DFT results

Compound & Symmetry & System & Theory & Remark & Energy of substitution [eV] \\
\hline
Hf$_{2}$NbCN$_{2}$ & I4mm, No. 107 & $\mathrm{Zr_{Hf}}$ defect (next to 4 C and 2 N), substitution level 1/10 & PBEsol & - & 0.1 \\
MgYAu2 & P63/mmc & Li substituting for Mg, 1 in 8 & SCAN+rVV10 & doubtful: it includes the strain energy of another functional's geometry & 0.4 \\
La$_{9}$AlSn$_{2}$ & P4/mmm, No. 123 & $\mathrm{Bi_{Sn}}$ defect, substitution level 1/4 & HSE06 & doubtful: it includes the strain energy of another functional's geometry & -0.2 \\
Sc$_{2}$ZnAl$_{3}$ & R-3m, No. 166 & $\mathrm{Nb_{Sc}}$ defect, substitution level 1/8 & BEEF-vdW & - & 0.6 \\
ScZr2As & Cmcm & Si substituting for As, 1 in 6 & r²SCAN+SOC & doubtful: it includes the strain energy of another functional's geometry & 1.1 \\
CsSr$_{2}$Nb$_{3}$O$_{10}$ & P4/mmm, No. 123 & $\mathrm{Ir_{Nb}}$ defect (6-fold site), substitution level 1/6 & r2SCAN & doubtful & 7.7 \\
D022 TaAl$_{3}$ & - & $\mathrm{Au_{Al}}$ defect (site 1 of 2), substitution level 1/27 & PBEsol & - & 0.5 \\
TiCr2 & Fd-3m & Y substituting for Cr, 1 in 16 & r²SCAN+rVV10 & - & 3.7 \\
CaAu$_{6}$Ge$_{2}$ & P4/mmm, No. 123 & $\mathrm{Zn_{Au}}$ defect (12-fold site), substitution level 1/24 & PBEsol & - & -0.5 \\
In$_{3}$Al$_{3}$P$_{5}$Sb & Pm, No. 6 & $\mathrm{Cd_{In}}$ defect (next to 3 P and 1 Sb), substitution level 1/6 & HSE06 & doubtful: it includes the strain energy of another functional's geometry & 0.7 \\
Ru$_{2}$PtCuAl$_{2}$ & P4/mmm, No. 123 & $\mathrm{Ag_{Pt}}$ defect, substitution level 1/4 & MACE-MPA-0 (machine-learned potential) & - & 1.4 \\
Sn$_{3}$S$_{3}$Se$_{2}$Te & P1, No. 1 & $\mathrm{Bi_{Te}}$ defect, substitution level 1/4 & rVV10 & - & -0.1 \\
SnSi$_{5}$C$_{4}$Ge$_{2}$ & Pmm2, No. 25 & $\mathrm{N_{C}}$ defect (site 1 of 4), substitution level 1/16 & PBEsol & - & -0.2 \\
LaPd$_{2}$Sb$_{2}$ & Cmme, No. 67 & $\mathrm{Hf_{La}}$ defect, substitution level 1/6 & rev-vdW-DF2 & doubtful: it includes the strain energy of another functional's geometry & 3.3 \\
SiN2 & Pa-3 & Cl substituting for N, 1 in 16 & HSE06 & - & 7.5 \\
NaFeH$_{3}$ & P6$_{3}$/mmc, No. 194 & $\mathrm{Cr_{Fe}}$ defect, substitution level 1/6 & r2SCAN & doubtful: the cells may differ in a second way, such as a distortion that only some of them made, so their differences needn't come from the stated change & -0.9 \\